According to HSE06-D3(BJ)//r2SCAN+rVV10, the etch step (*CH2)Si(CH3)3 + HF(g) + H2O(g) → *CH3 + H2O(g) + SiF(CH3)3(g) (HF breaking the last Si-C back bond, with H2O as the proton's relay) on (101)-oriented α-cristobalite SiO₂ with 4.9 single surface silanol groups per square nanometer (A_cell = 1.63 nm²) has a calculated energy gap Eg of the thin slab with its surface states prior to the reaction of 6.50 eV, a vacuum-referenced highest occupied eigenvalue of the slab prior to the step of -7.78 eV, a lowest unoccupied orbital energy of the initial slab on the absolute vacuum scale of -1.28 eV, a calculated band gap Eg of the thin slab after reaction (surface states included, any gas-phase product removed) of 7.56 eV, a vacuum-referenced energy of the slab's highest occupied state after reaction and desorption of any volatile product of -8.83 eV and a bottom of the slab's unoccupied states relative to vacuum at the end of the step, with any evolved gas removed of -1.27 eV.
According to optB86b-vdW on r2SCAN geometries, vacancy-mediated migration of Ge in titanium silicide (TiSi) (space group Pnma, #62) (Si-site substitution plus Si vacancy, b < c < a cell convention) (remark: not checked against measurements; activation energies built on it missed their lab check) has a diffusion barrier along [100] of 2.98 eV, an upper bound on the 3D migration barrier of 3.01 eV and a highest saddle-point energy for solute jumps, relative to the most stable solute–vacancy pair of 2.59 eV.
According to RPBE//r2SCAN+rVV10, the reaction Al(NH3)* + 3 F* → Al vacancy + AlF3(NH3)(g) at a top Al atom (originally bonded to 5 F) on amorphous form of AlF₃ (1.39 nm² slab cell) (remark: not checked against measurements; a state may be metastable; one site of one small amorphous model) has an energy cost of releasing the etch product from the surface into the gas phase of 2.00 eV.
According to r2SCAN-D4//ωB97X-D3(BJ), the reaction La(NCO)₃(g) + e⁻ → La(NCO)₂⁺(g) + NCO(g) + 2e⁻ (remark: not checked against measurements) has a 0 K thermochemical threshold energy of 10.76 eV.
At the r2SCAN+rVV10 level, a free-standing (001) slab of antipolar orthorhombic (Pbca) ZrO₂ with 6 cation layers (orientation given for a 10.1 × 5.3 × 5.1 Å bulk cell, uncapped, yttrium doping in the second cation plane, 2 Y in place of Zr with 1 oxygen vacancy per 53 Å² cell) (remark: not checked against measurements) shows a mean Y ECoN of 7.85, a mean yttrium bond length ⟨d⟩ of 2.370 angstrom, an average Bader charge of Y of 2.25 e, a nearest-neighbor Y–Y distance of 4.54 angstrom, a shortest Y–V_O distance of 2.31 angstrom and a mean change of the bond vectors well away from the dopants of 0.03 angstrom.
At the r2SCAN+rVV10 level, a surface O atom (bonded to 3 Hf, and to Hf of the adsorbate; 1.1 Å below the adsorbate-free surface's top heavy atom) beside intact adsorbed Hf(OtBu)4 on hydroxylated monoclinic HfO2(-111), with 2.3 terminal OH and 2.3 bridging OH per nm² (coverage 0.57 per nm²) shows a length of the shortest oxygen–hafnium bond of 2.22 angstrom, a length of the longest oxygen–hafnium bond of 2.30 angstrom and an oxygen–hafnium bond distance to the adsorbate of 2.21 angstrom.
At the PW6B95-D3(BJ)//ωB97X-D3(BJ) level, the gas-phase oxidative addition MoHCp(CO)2 + H2O → MoH2Cp(OH)(CO)2 (remark: the same calculation in ωB97M-V missed its lab check on activation energies) shows a ΔH‡(298 K) relative to separated reactants on the singlet surface of 33.1 kJ/mol.
At the ωB97M-V/SMD//B3LYP-D4 level, the third intermediate in the aqueous cleavage of the Si-Sb bond of SiF3-SbH2 (a cluster model of antimony-doped silicon) by F⁻ (3 further explicit waters, etchant at 1 mol/L, associative path; at this point: with the bond broken and a new group on the center) shows a net atomic charge of the silicon centre from intrinsic atomic orbitals of 2.09 e, a leaving-antimony IAO charge of -0.55 e and a WBI(Si–O, new bond) of 0.59.
At the r2SCAN ΔSCF level, an Y-on-La substitution paired with a Zr-on-La substitution in hexagonal La₂O₃ (charge +1, on the O site with 4 La at 2.37 to 2.45 Å, atom: O with 1 Zr at 2.18 Å, 1 Y at 2.52 Å and 4 La at 2.67 to 3.23 Å, 2.2 Å from the defect) (remark: such values missed their lab check) shows an O 1s core-level shift relative to the same site in the perfect crystal of 0.51 eV, an O 1s core-level binding energy shift relative to the average over O sites in the perfect crystal of 0.25 eV, an initial-state contribution to the O 1s core-level shift relative to the same site in the perfect crystal of 0.39 eV and a screening contribution to the O 1s binding-energy shift with respect to the corresponding site in the pristine crystal of 0.12 eV.
According to r2SCAN+rVV10, the band of the Al-N stretch of NH2 bonded to Al (mixed with the motion of the slab's own bonds; the lower in wavenumber of 2 such; 5 modes per cell) at the reacting site before the step N-H* + MoO2Cl2 → N-MoO2Cl* + HCl on AlN(10-10) passivated with one NH₂ group on every outermost Al and one H atom on every outermost N (0.9 nm² per periodic cell) has an intensity-weighted mean harmonic frequency of 718 cm⁻¹ and a harmonic frequency with H replaced by D of 693 cm⁻¹.
According to r2SCAN, interstitial B at the Σ9 (221)[1-10] symmetric tilt grain boundary in CsCl-type NiAl (56-site bicrystal (narrowest width 4.0 Å, GBs 14 Å apart) with one B per 0.25 nm² of GB, stretched normal to the GB plane at 0 K with the lateral cell vectors frozen) (remark: a lower structure of the boundary may exist; a rearranged structure's, as it gave way in part first, so it may depend much on the loading steps) has a mean transverse (lateral) stress at maximum normal stress, positive in tension of 11.2 GPa and a boundary shear stress at the highest normal stress of 0.0 GPa.
According to r2SCAN, a Sn-on-Zn substitution in zinc telluride (ZnTe) (space group F-43m, #216) (spin magnetic moments of 0 and 1 μB in charge states +2 and +1, respectively) has a total mass-weighted distortion ΔQ (+2/+1) of 3.16 amu^½ Å and a largest atomic displacement between the +2 and +1 charge states of 0.12 angstrom.
At the transition-state theory on r2SCAN+rVV10 with PBEsol's prefactor level, a single nickel adatom at a close-packed step of V(110) (remark: this method missed its lab check on barriers; the adatom is metastable, as it's lower once it enters or rearranges the surface) shows a per-path rate constant for hopping along the foot of the step at 25 °C of 2.2e+06 s⁻¹, a per-path rate constant for hopping along the foot of the step at 100 °C of 3.6e+07 s⁻¹, a per-path rate constant for hopping along the foot of the step at 250 °C of 9e+08 s⁻¹ and a per-path rate constant for hopping along the foot of the step at 400 °C of 5.3e+09 s⁻¹.
At the HSE06 on r2SCAN geometries level, a Ga atom (bonded to 5 O; 3.28 Å from the defect) at an O vacancy holding one H (charge +1; as H on metal; the missing O was bonded to 3 In; nearest metals In at 2.0 Å, In at 2.1 Å, In at 2.3 Å, Zn at 2.8 Å and Ga at 3.3 Å) in amorphous oxide with a metal composition of In:Ga:Zn = 3:1:1 (remark: such values missed their lab check; a learned potential made the glass; includes a lasting rearrangement of the glass) shows a C_Q (e²qQ/h) of ⁷¹Ga of -10.3 MHz.
According to r2SCAN+rVV10, the band of the antisymmetric N-H stretch of hydrogen-bonded NH2 bonded to Ru and Si (one mode per cell) at the reacting site after the step Ru(dmbd)(CO)3 → Ru(dmbd)(CO)2* + CO (dmbd = 2,3-dimethylbutadiene) on β-Si₃N₄(0001) covered with NH₂ (6.0 nm⁻²) and NH (6.0 nm⁻²) (1.5 nm² per periodic cell) (remark: such values missed their lab check in r2SCAN+rVV10; the product may have lower forms; rough for a hydrogen-bonded group) has an anharmonic wavenumber ν̃_anh (Morse approximation) of 3322 cm⁻¹.
At the r2SCAN+rVV10 level, the reaction 1/2 F2(g) → F(surface) on cubic TaN(100) + 10.4 F/nm² (adsorbed on the bare surface) (0.77 nm² slab cell) (remark: not checked against measurements; r2SCAN+rVV10's magnetism here may be an artefact; the starting surface has a lower form) shows an average reaction energy from zero to this coverage of -4.71 eV and an average reaction energy from 7.8 per nm² to this coverage of -4.52 eV.
At the LAK with a full core hole on r2SCAN geometries level, an O atom (neighbours Ga at 1.87 Å (which has 5 O), Ga at 1.96 Å (5 O), Ga at 1.99 Å (5 O)) in amorphous indium-gallium oxide (1:5 In:Ga) (defect-free, melt-quenched sample 4, broadened by 1 eV, energy scale aligned to the experimental peak of ZnO) (remark: such values missed their lab check; a learned potential made the glass) shows a X-ray absorption onset E_onset at the O K edge (0.25 Mb criterion) of 532.16 eV, a center of mass of the O K-edge XAS spectrum between 528 and 548 eV of 538.98 eV, a photon energy of the 1st of 3 absorption maxima at the oxygen K edge of 534.2 eV, an E_peak (O K-edge XAS, 2nd of 3 peaks) of 540.0 eV and an O K-edge XANES peak position (peak 3 of 3) of 547.1 eV.
At the r2SCAN level, vacancy-mediated migration of Zn in tungsten carbide (WC) (space group P-6m2, #187) (substituting for W, as a complex with a vacant W site) (remark: this method missed its lab check) shows a diffusion activation energy at constant vacancy concentration of 2.49 eV.
According to r2SCAN ΔSCF, the metal atom (of those within 4 Å) whose 1s level changes most at an O vacancy (charge +2) in amorphous oxide with a metal composition of In:Ga:Zn = 10:1:1 (remark: not checked against measurements; a learned potential made the glass; some sites aren't minima in HSE06; some sites include a lasting rearrangement of the glass) has a 1-sigma scatter of the In 3d core-electron binding energy shift (ΔCEBE) across 26 sites where the atom concerned is indium of 0.29 eV and a 1-sigma scatter of the Zn 2p core-electron binding energy shift (ΔCEBE) across 5 sites where the atom concerned is zinc of 0.24 eV.
At the r2SCAN+rVV10 level, polar orthorhombic HfO₂ (No. 29) with 3.12% of the anions replaced by N and 1.56% of the O sites vacant to balance charge ((111) film at +2% biaxial strain (Hf₃₂O₆₁N₂ cell), homogeneous polar-to-reversed-polar path via tetragonal symmetry) (remark: the tetragonal structure is distorted) shows a volume per cation at the transition state of 33.92 Å³ and a calculated energy band gap (at the transition state) of 4.1 eV.
According to optB88-vdW//rev-vdW-DF2, the reaction chd* → cyclo[CH2CHCHCHCHCH]* + H* on Mo(110) precovered with 2.3 (Cp) per nm² (1.75 nm² cell, chd: 1,3-cyclohexadiene) (remark: the same calculation in rev-vdW-DF2 missed its lab check on clean surfaces' barriers; any barrier to entering the layer is left out) has a TS energy vs. gas-phase reactant of -1.85 eV.
According to HSE06-D3(BJ)//r2SCAN+rVV10, the etch step (*Ge)2(*SiF)GeF + HF(g) → (*Ge)2GeF2 + *SiHF (HF breaking the Ge-Si dimer bond) on Si₀.₅Ge₀.₅(100)-(2×1) with one F per dimer atom (1.22 nm² slab cell) (remark: r2SCAN+rVV10 missed its lab check on barriers; one random arrangement of the alloy) has an activation energy from the adsorbed state of 1.72 eV.
At the HSE06 level, F on O's site in Si2N2O (space group Cmc21) (net spin 1 μB at charge 0 and 0 μB at charge -1, in a metastable form at charge -1) (remark: one charge is never the lowest (negative U); such barriers missed their lab check, and real ones can be far lower) shows a classical electron capture barrier at charge 0 from the configuration coordinate diagram of 0.06 eV, a Marcus barrier for conduction-band electron capture by the 0 charge state of 0.06 eV and an activation barrier for capture of a hole at charge -1, Marcus model of 1.71 eV.
According to optB88-vdW//rev-vdW-DF2, an adlayer of NH2 on Rh(100) (1.16 nm² cell) has an average formation energy per adsorbate at a coverage of 0.9 nm⁻², relative to gas-phase NH₃ and H₂ of -0.83 eV, an average formation energy per adsorbate at a coverage of 3.4 nm⁻², relative to gas-phase NH₃ and H₂ of -0.77 eV, an average formation energy per adsorbate at a coverage of 5.2 nm⁻², relative to gas-phase NH₃ and H₂ of -0.73 eV, an average formation energy per adsorbate at a coverage of 6.9 nm⁻², relative to gas-phase NH₃ and H₂ of -0.70 eV, an average formation energy per adsorbate at a coverage of 8.6 nm⁻², relative to gas-phase NH₃ and H₂ of -0.52 eV and an average formation energy per adsorbate at a coverage of 10.3 nm⁻², relative to gas-phase NH₃ and H₂ of -0.36 eV.
According to r2SCAN+rVV10 on rescaled r2SCAN geometries, the V_C–F complex in titanium aluminum carbide (Ti₂AlC) (space group P6₃/mmc, #194) (F adjacent to 6 Ti) (remark: not checked against measurements) has a binding energy of interstitial fluorine to the vacancy excluding ZPE (positive for attraction) of 1.46 eV and an energy released when the vacancy captures an interstitial F atom (positive if exothermic, with r²SCAN zero-point correction) of 1.44 eV.
At the r2SCAN+rVV10 level, monoclinic P21/c ZrO₂ with 18.8% cation-site Ho doping and 4.69% of O sites vacant for charge compensation (zero pressure, one Zr₂₆Ho₆O₆₁ SQS) (remark: not checked against measurements) shows a Hill average of the bulk modulus, KH of 174 GPa and an arithmetic mean of the Voigt and Reuss shear moduli of 82 GPa.
At the PBEsol level, bismuth cluster (n = 2) on a monolayer MoSe₂ support (most stable structure located, not reacted with the substrate) (remark: the same calculation in r2SCAN+rVV10 missed its lab check) shows a −E_form per atom of the adsorbed cluster, relative to isolated adatoms (positive = stable) of 1.31 eV, a detachment energy of one atom to an isolated adatom of 2.63 eV and an average binding energy per atom of the supported cluster, free-atom reference (positive = bound) of 1.67 eV.
At the B3LYP-D4/C-PCM level, the third intermediate in the aqueous cleavage of the Si-O bond of Si(OH)2F-OSi(OH)3 (a cluster model of SiO2) by water (6 further explicit waters, in pure water, associative path; at this point: adduct) shows a distance between the central Si and the leaving O of 1.984 angstrom.
At the r2SCAN level, an O atom (bonded to 1 In and 3 Zn; 3.59 Å from the defect) at an O vacancy with one H 3.7 Å away (charge +1; as H on metal; the missing O was bonded to 3 In and 1 Zn; the metals nearest to the vacant site are Zn at 1.6 Å, In at 2.1 Å, In at 2.6 Å, Zn at 3.0 Å and In at 3.0 Å) in amorphous oxide with a metal composition of In:Ga:Zn = 5:1:3 (remark: such values missed their lab check; a learned potential made the glass) shows a ¹⁷O quadrupole coupling C_Q (eQV_zz/h) of 2.87 MHz and a quadrupolar asymmetry parameter ηQ of 0.74.
According to r2SCAN, a freestanding (111) thin film (t = 0.71 nm) of Au (space group Fm-3m, #225) (3 atomic planes, ordered array of 6.8 N adatoms per nm² on the upper surface) (remark: the adsorbed layer is unstable against desorbing as molecules) has a z(N) − z(highest film atom) of 0.92 angstrom and a closest contact distance from adsorbed nitrogen to any gold atom of 2.02 angstrom.
According to HSE06 on r2SCAN geometries, an O atom (bonded to 2 In and 2 Ga at 1.90 to 2.30 Å) in amorphous In-Ga oxide (In:Ga = 2:1) (defect-free, quenched sample 5) (remark: such values missed their lab check; a learned potential made the glass; the sign means little, as η is near 1) has a ¹⁷O quadrupole coupling C_Q (eQV_zz/h) of 1.99 MHz.
At the optB86b-vdW on r2SCAN geometries level, Al migration by the vacancy mechanism in HfB2 (space group P6/mmm) (on Hf's site, paired with a vacancy of Hf) (remark: not checked against measurements; an upper bound; a lower path may be missing; activation energies built on it missed their lab check) shows an Em in the (001) plane of 5.32 eV, an upper bound on the 3D migration barrier of 8.84 eV and a highest saddle-point energy for solute jumps, relative to the most stable solute–vacancy pair of 1.03 eV.